Within a collision-limit estimate on ωB97M-V//PBE0-D3(BJ), the gas-phase reaction TiCl4(NH2Me) → TiCl4 + MeNH2 (remark: not checked against measurements) is found to have a log10 of an upper bound on the high-pressure rate constant in s⁻¹ (200 °C) of 9.2, a log10 of an upper bound on the high-pressure rate constant in s⁻¹ (300 °C) of 10.7 and a log10 of an upper bound on the high-pressure rate constant in s⁻¹ (400 °C) of 11.8.
Within one-shot HSE06 on r2SCAN+rVV10 orbitals and geometries, a free-standing (110) film of 8 cation layers cut from monoclinic (P21/c) HfO2 (with 1 × (O added as a peroxide) on each face per 38 Å² cell) (remark: not checked against measurements; the k-mesh can miss a band edge) is found to have an electron affinity (from the bulk band edge, mean of both faces) of 1.60 eV.